Compound & Functional & Remark & 200 °C forward rate constant, log10(k/s⁻¹) & 300 °C forward rate constant, log10(k/s⁻¹) & 400 °C forward rate constant, log10(k/s⁻¹) & log10 of the reverse rate coefficient in s⁻¹ per surface site at 300 °C, for unit coverages of the reacting species \\
\hline
the reaction CHCHCHCCCO* → CHCHCHCC* + CO* on Ru(10-11) & harmonic transition-state theory on r²SCAN+rVV10//rev-vdW-DF2 & the same calculation in rev-vdW-DF2 missed its lab check on barriers & 8.7 & 9.4 & 10.0 & 0.5 \\
CH$_2$OH* → CHOH* + H* on Mo(110) & harmonic transition-state theory on optB88-vdW//rev-vdW-DF2 & the same calculation in rev-vdW-DF2 missed its lab check on barriers & 7.0 & 8.1 & 8.8 & 5.8 \\